DFT results

Task: estimate the ωB97M-V//ωB97X-D3(BJ) result for gas-phase AlF(OH)⁺ production via e⁻ + AlF(OH)2 → AlF(OH)⁺ + OH + 2e⁻ (remark: not checked against measurements).
Answer: thermochemical threshold Eth(0 K) 13.35 eV

Task: estimate the r²SCAN+rVV10 with HSE06 band edges result for Sn replacing As (SnAs) in monoclinic As2Se3 (Wyckoff 4e, CN = 3 (Se), ⟨d⟩ = 2.42 Å, μ = μ(pure element) for each species) (remark: not checked against measurements).
Answer: defect formation enthalpy with the Fermi energy at midgap -0.10 eV and most stable charge state with the Fermi level at midgap -1 e

Q: What does HSE06 give for a F–vacancy defect pair (FO–VZn) in wurtzite ZnO (charge +1, spin 1, about Cs symmetry, nucleus: F with 3 Zn at 2.05 to 2.06 Å, part of the defect, 3.61 Å from the atom with the most spin) (remark: in a test radical the isotropic part was over 25% off the all-electron value)?
A: The principal fluorine-19 hyperfine coupling closest to zero is -1.56 MHz, the principal value of A(¹⁹F) with the second-largest magnitude is 2.27 MHz, the ¹⁹F principal hyperfine coupling constant (largest in magnitude) is -3.09 MHz and the core spin-polarization component of the ¹⁹F isotropic HFCC is -0.68 MHz.

Task: estimate the LAK result for C on O's site in a stack of orthorhombic Hf0.5Zr0.5O2 between W(001) electrodes with 6.0 more O per nm² (outermost electrode layer at interface 1, site coordinated by 1 W + 2 Zr, 7.5×10¹³ cm⁻²) (remark: one site in one model; the defect moves or rebonds away from this site).
Answer: Bader charge of the C atom -1.57 e